Formula  Symmetry  Case  Functional  Calculated smallest direct gap [eV]  experiment
Hf2ZrTiSe8  P2/m  sheet, 1 layer  rVV10  0.167  -
magnesium orthovanadate  R-3m  -  HSEsol  5.113  Mg3V2O8 (Cmce): optical gap 3.85 eV (fundamental absorption boundary, optical absorption)
(100) β-silver aluminate surface  -  film 13.4 angstroms in thickness  HISS+SOC  3.077  -
LuCuO2  R-3m  (11-20) surface, 3.4 Å film  AM05  2.405  -